Compound	Symmetry	Theory	Bulk modulus [GPa]
copper germanide Cu7Ge	No. 225	BEEF-vdW	116
ordered Mg0.5Zn0.25Cd0.25S	No. 82	DFT-PBEsol	63
intermetallic In2AgSn2	No. 164	DFT-PBEsol	52
intermetallic LaAu4Ag2	No. 139	DFT-PBEsol	119
Cd2AgInS4	Cm	DFT-r2SCAN	58
CdThBr6	C2/m	PET-MAD-S 1.6+D3(BJ) (machine-learned potential)	18
Co3 Pt3 Ru3 Ta1 V2	No. 2	DFT-PBEsol	292
intermetallic MgAg2Sn	No. 123	DFT-PBEsol	80
magnesium palladium telluride MgPdTe	No. 216	PET-OMat-S (machine-learned potential)	73
Ge1 Mg1 N2	No. 122	DFT-PBEsol	155
ScPt2Ag	I4/mmm	PET-MAD-S 1.6 (machine-learned potential)	154
titanium zirconium carbide Ti4ZrC4	No. 87	DFT-PBEsol	213